{"formula": "YPtAs", "sg": "P63/mmc", "xc": "HSE", "calculated Eg^SOC [eV]": 0.00}
{"formula": "Rh6IrCu", "sg": "P4/mmm", "xc": "r²SCAN", "calculated Eg^SOC [eV]": 0.00}
{"formula": "ScHfZr4", "sg": "Immm", "xc": "r²SCAN", "calculated Eg^SOC [eV]": 0.00}
{"formula": "Sr2CmRuO6", "sg": "P21/c", "xc": "r²SCAN", "calculated Eg^SOC [eV]": 0.20}